## wurtzite MgTe in P63mc, Mo substituting for Mg, 1 in 24
mTASK results
net spin moment of the cell: 4.006 μB
largest spin moment on one atom: 3.357 μB

## wolframite-type ScTaO4 in P2/c, hydrogen at the oxygen position (H_{O}) (next to 2 Sc and 1 Ta), 1/16 substitution
r2SCAN+D3(BJ) results
net spin moment of the cell: 1 μB

## SrCaS2O8 in P-3m1, chlorine at the oxygen position (Cl_{O}) (1-fold site), 1/24 substitution
DFT-PBEsol results
net spin moment of the cell: 1 μB
largest spin moment on one atom: 0.278 μB

## In5Ga3Se5S3 in Cm, cadmium at the indium position (Cd_{In}) (site 3 of 5), 10% Cd substitution
rev-vdW-DF2 results
remark: doubtful
net spin moment of the cell: 0.340 μB
largest spin moment on one atom: 0.019 μB

## GaAl4P2As3 in R3m, cadmium at the gallium position (Cd_{Ga}), 1/4 substitution
DFT-PBEsol results
remark: doubtful: the moment doesn't fit the electron count, so bands are partly filled on this k-mesh
net spin moment of the cell: 0.556 μB
largest spin moment on one atom: 0.082 μB

## NbV2Sn2S10 in P-3m1, bismuth at the tin position (Bi_{Sn}), 1/6 substitution
r2SCAN+D3(BJ) results
remark: doubtful
net spin moment of the cell: 7.41 μB

## FeAl in Pm-3m, mercury at the aluminum position (Hg_{Al}), 12.5% Hg substitution
DFT-r2SCAN results
net spin moment of the cell: 17.62 μB
largest spin moment on one atom: 2.390 μB

## WMo2Cr in F-43m, Sb substituting for Cr, 1 in 8
DFT-PBEsol results
remark: doubtful
net spin moment of the cell: 0.001 μB
largest spin moment on one atom: 0.000 μB

## LiUBO5 in P21/c, neutral oxygen monovacancy (V_{O}) (site 2 of 5), calculated in a cell of 32 atoms
PBEsol+SOC results
remark: doubtful: the moment doesn't fit the electron count, so bands are partly filled on this k-mesh
net spin moment of the cell: 1.141 μB
largest spin moment on one atom: 0.995 μB
largest orbital moment on one atom, in size: 1.787 μB

## FePO4 in C2, As substituting for P, 1 in 4
DFT-r2SCAN results
net spin moment of the cell: 0.000 μB
largest spin moment on one atom: 4.080 μB

## NaHClBr in Cm, S substituting for Br, 1 in 9
DFT (LDA) results
net spin moment of the cell: 1 μB
largest spin moment on one atom: 0.379 μB

## CsCu2Cl2I in P21/m, neutral iodine self-interstitial (I_{i}), calculated in a cell of 24 atoms
N12 results
net spin moment of the cell: 0.999 μB
largest spin moment on one atom: 0.203 μB

## KFeFCl2 in P4/mmm, sulfur at the fluorine position (S_{F}), 1/6 substitution
DFT-r2SCAN results
remark: doubtful
net spin moment of the cell: 0.001 μB
largest spin moment on one atom: 3.511 μB

## SrGa2O4 in Ama2, nitrogen at the oxygen position (N_{O}) (site 1 of 3), 1/24 substitution
DFT-PBEsol results
net spin moment of the cell: 1 μB
largest spin moment on one atom: 0.593 μB

## Hf2TiS5Se, neutral sulfur monovacancy (V_{S}) (site 3 of 5) in a sheet, calculated in a cell of 27 atoms
v2-sregTM results
net spin moment of the cell: 2 μB
largest spin moment on one atom: 0.429 μB

## Li3TaO4 in I-43m, magnesium at the lithium position (Mg_{Li}), 1/12 substitution
TASK results
net spin moment of the cell: 1 μB
largest spin moment on one atom: 0.380 μB

## TaTe2H in R3m, bismuth at the tellurium position (Bi_{Te}) (site 2 of 2), 1/32 substitution
rVV10 results
remark: doubtful: the moment doesn't fit the electron count, so bands are partly filled on this k-mesh
net spin moment of the cell: 0.507 μB
largest spin moment on one atom: 0.091 μB

## Ga4N3P in I-42m, neutral N vacancy (site 2 of 2), 32-atom cell
DFT-PBEsol results
remark: doubtful: the moment doesn't fit the electron count, so bands are partly filled on this k-mesh
net spin moment of the cell: 0.554 μB
largest spin moment on one atom: 0.041 μB

## ZrSHBr, neutral antisite sulfur on the bromine sublattice (S_{Br}) in a sheet, calculated in a cell of 48 atoms
DFT (LDA) results
net spin moment of the cell: 0.968 μB
largest spin moment on one atom: 0.071 μB

## FePt6Cu in P4/mmm, gallium at the copper position (Ga_{Cu}), 1/4 substitution
DFT-PBEsol results
remark: doubtful
net spin moment of the cell: 16.34 μB

## 6H-SiC, niobium at the silicon position (Nb_{Si}) (site 2 of 3), 1/24 substitution
DFT-PBEsol results
remark: doubtful
net spin moment of the cell: 0.125 μB
largest spin moment on one atom: 0.049 μB

## Al2O3 in Pbcn, lead at the aluminum position (Pb_{Al}), 1/16 substitution
DFT-r2SCAN results
net spin moment of the cell: 1 μB

## Na3CrH6 in R-3, zinc at the chromium position (Zn_{Cr}), 1/7 substitution
r2SCAN+rVV10 results
net spin moment of the cell: 19 μB
largest spin moment on one atom: 2.280 μB

## Zn2SeMoO7 in P21, phosphorus at the oxygen position (P_{O}) (site 6 of 7), 1/28 substitution
DFT-r2SCAN results
net spin moment of the cell: 1 μB
largest spin moment on one atom: 0.428 μB

## NiFe in P63/mmc, platinum at the nickel position (Pt_{Ni}), 1/18 substitution
DFT-PBEsol results
remark: doubtful
net spin moment of the cell: 56.69 μB

## layered Li2Ti3O7, tantalum at the titanium position (Ta_{Ti}) (site 3 of 3), 1/12 substitution
DFT-HSE06 results
remark: doubtful
net spin moment of the cell: 0.000 μB
largest spin moment on one atom: 0.234 μB

## Ag2ZnGeTe4 in I-4, V substituting for Ge, 1 in 4
BEEF-vdW results
net spin moment of the cell: 1.001 μB
largest spin moment on one atom: 1.442 μB

## monoclinic InVO4 in C2/m, zirconium at the vanadium position (Zr_{V}) (site 1 of 2), 1/4 substitution
DFT-r2SCAN results
remark: doubtful: it relaxed to a cell whose proportions differ from the given one's by over 8%
net spin moment of the cell: 1 μB
largest spin moment on one atom: 0.454 μB

## Co7Cu in Fm-3m, neutral copper monovacancy (V_{Cu}), calculated in a cell of 32 atoms
DFT-r2SCAN results
remark: doubtful
net spin moment of the cell: 52.21 μB

## RbKMg2Bi2 in P4mm, neutral Mg vacancy, 24-atom cell
DFT-PBEsol results
remark: doubtful
net spin moment of the cell: 0.222 μB
largest spin moment on one atom: 0.029 μB

## Ba3TiFe2O9 in P-3m1, neutral lithium interstitial (Li_{i}), calculated in a cell of 30 atoms
LDA+U results
net spin moment of the cell: 17 μB
largest spin moment on one atom: 3.694 μB

## KNa2ScI6 in R3, neutral sodium monovacancy (V_{Na}) (site 1 of 2), calculated in a cell of 30 atoms
N12 results
net spin moment of the cell: 0.999 μB
largest spin moment on one atom: 0.133 μB